Simulation summary

Al3P2As [P3m1], (11-20) surface, 7.8 Å film / LDA (remark: doubtful: it includes the strain energy of another functional's geometry) / surface energy: 0.99 J/m2
AgNiCuAl [No. 99], (110) surface, 8.2 Å thick film / r2SCAN (remark: doubtful: it includes the strain energy of another functional's geometry) / surface energy: 1.42 J/m2
Hf4PtCd [No. 12], (100) surface, 11.3 Å thick film / PBEsol / surface energy: 2.72 J/m2
ilmenite CoTiO3, (0001) surface, 13.8 Å thick film / rigid-ion Morse (force field) / surface energy: 0.98 J/m2
rock-salt BaTe [No. 225], (110) surface, 10.0 Å thick film / PET-MAD-S 1.6 (machine-learned potential) / surface energy: 0.57 J/m2
CrNi3 [P-6m2], (11-20) surface, 6.2 Å film / MEAM (force field) / surface energy: 1.99 J/m2
ordered PbSe0.8Te0.2 [No. 166], (11-20) surface, 6.5 Å thick film / PET-OMat-S (machine-learned potential) / surface energy: 0.45 J/m2
Ba2PdO3 [No. 71], (100) surface, 5.8 Å thick film / r2SCAN / surface energy: 1.37 J/m2
hexagonal InN, (10-10) surface, 9.2 Å thick film / PBEsol / surface energy: 1.34 J/m2
CoPtGeSi [No. 4], (001) surface, 16.5 Å thick film / PBE (remark: doubtful: it includes the strain energy of another functional's geometry) / surface energy: 0.99 J/m2
Pb4SnSe5 [No. 139], (110) surface, 9.1 Å thick film / PBEsol (remark: doubtful) / surface energy: 0.25 J/m2
Cu2Al5 [No. 2], (010) surface, 17.0 Å thick film / LDA / surface energy: 1.22 J/m2